DFT results

At the DD-PBE0 on HSE06 geometries level, the complex formed by substitutional oxygen on the phosphorus site and substitutional silicon on the gallium site (O_{P}–Si_{Ga}) in zincblende GaP (charge -1, spin 1/2, about C1 symmetry, nucleus: P with 4 Ga at 2.35 to 2.57 Å, 2.57 Å from the atom with the most spin) (remark: this charge is never the stable one; the isotropic part lacks core polarization) shows an isotropic component of the phosphorus-31 hyperfine tensor of 234 MHz and a ³¹P anisotropic hyperfine coupling constant b (A∥ = a + 2b) of 5.90 MHz.
According to HSE06, P on C's site next to P on Si's site in 4H-SiC (space group P63mc) (4H polytype, charge +1, spin 1/2, on the hexagonal site of C and the quasi-cubic site of Si, about Cs symmetry, nucleus: P with 3 C at 1.79 to 1.80 Å and 1 P at 2.20 Å, part of the defect and with the most spin) (remark: this charge is never the stable one; the isotropic part lacks core polarization) has an isotropic component of the phosphorus-31 hyperfine tensor of 115 MHz and a ³¹P anisotropic hyperfine coupling constant b (A∥ = a + 2b) of 89.9 MHz.
According to PBEsol on HSE06 geometries, the complex formed by substitutional phosphorus on the silicon site and substitutional phosphorus on the silicon site (P_{Si}–P_{Si}) in sinoite (Si₂N₂O) (charge -1, spin 1/2, about C1 symmetry, nucleus: P with 1 O at 1.62 Å and 1 N at 1.73 Å, part of the defect and with the most spin) (remark: this charge is never the stable one; the isotropic part lacks core polarization; in a test radical the isotropic part was over 25% off the all-electron value) has an isotropic component of the phosphorus-31 hyperfine tensor of 150 MHz and a ³¹P anisotropic hyperfine coupling constant b (A∥ = a + 2b) of 273 MHz.
At the PBEsol on HSE06 geometries level, the complex formed by substitutional magnesium on the silicon site and substitutional phosphorus on the silicon site (Mg_{Si}–P_{Si}) in β-Si₃N₄ (charge 0, spin 1/2, about C1 symmetry, nucleus: P with 4 N at 1.57 to 1.69 Å, part of the defect, 3.56 Å from the atom with the most spin) (remark: the isotropic part lacks core polarization; in a test radical the isotropic part was over 25% off the all-electron value) shows an isotropic component of the phosphorus-31 hyperfine tensor of -4.09 MHz and a ³¹P anisotropic hyperfine coupling constant b (A∥ = a + 2b) of 0.71 MHz.
At the r²SCAN on HSE06 geometries level, N on P's site next to O on P's site in zinc-blende InP (space group F-43m) (charge 0, spin 1/2, about Cs symmetry, nucleus: P with 4 In at 2.56 Å, 6.55 Å from the atom with the most spin, mean of 2 alike) (remark: the isotropic part lacks core polarization) shows an isotropic component of the phosphorus-31 hyperfine tensor of 38.8 MHz and a ³¹P anisotropic hyperfine coupling constant b (A∥ = a + 2b) of 3.96 MHz.
According to PBEsol on HSE06 geometries, N on O's site next to P on Si's site in HfSiO4 (space group I41/amd) (charge +1, spin 1/2, about Cs symmetry, nucleus: P with 3 O at 1.54 Å and 1 N at 1.63 Å, part of the defect, 1.63 Å from the atom with the most spin) (remark: the isotropic part lacks core polarization; in a test radical the isotropic part was over 25% off the all-electron value) has an isotropic component of the phosphorus-31 hyperfine tensor of -77.3 MHz and a ³¹P anisotropic hyperfine coupling constant b (A∥ = a + 2b) of -2.15 MHz.
At the HSE06 level, P on O's site in bixbyite In2O3 (space group Ia-3) (charge +2, spin 1/2, about C1 symmetry, nucleus: P with 1 O at 1.61 Å and 3 In at 2.36 to 2.74 Å, part of the defect and with the most spin) (remark: this charge is never the stable one; the isotropic part lacks core polarization) shows an isotropic component of the phosphorus-31 hyperfine tensor of 86.4 MHz and a ³¹P anisotropic hyperfine coupling constant b (A∥ = a + 2b) of 224 MHz.